Calculated properties

Formula; Space group; Theory; Remark; Mean electron effective mass [m_e]
Cd3Zn4Te7; R3m; PBEsol; -; 0.07
SiGeS4; No. 88; HSE06+D3(BJ); -; 0.40
Li2InAlS4; No. 82; r2SCAN; -; 0.40
AgSnP; No. 160; PBEsol; -; 0.20
PbB2SiO6; R-3; r2SCAN; -; 1.39
Na5PS; P4/mmm; r2SCAN; -; 0.20
Ca2LaTaO6; R-3; r2SCAN+rVV10; -; 0.75
AgRhS2; R-3m; WC; -; 0.28
Zn3SSeTe; No. 8; PBEsol; -; 0.11
NaSr2InI4Br2; No. 1; GAM; -; 0.91
Ba3Sc2Cu2O5Te2; No. 139; BEEF-vdW; -; 0.36
Hf2SSe3; No. 6; mTASK; -; 0.53
H4FeO2Br2; No. 12; PBEsol+U; doubtful; 1.86
Mo3WO12; No. 1; HSE06; -; 0.59
SnHfO3; No. 11; MS2; doubtful; 1.08
HgV2O6; Amm2; r2SCAN; -; 1.13
Cs3OI; Pm-3m; r2SCAN; -; 0.34
Cd2Zn4S3Se3; P3m1; mBJ; -; 0.23
Al3B2As5; No. 44; r2SCAN; -; 0.34
Ca2Mg2AsSe2Cl; No. 44; MVS; doubtful; 0.30
GaAl3As3Sb; No. 156; r2SCAN; -; 0.12
CdZnGeS4; No. 82; vdW-DF-cx; -; 0.20
BaTiN2; P4/nmm; optB88-vdW; doubtful; 0.26
Mg2Pb2PAs3; No. 5; r2SCAN; -; 0.04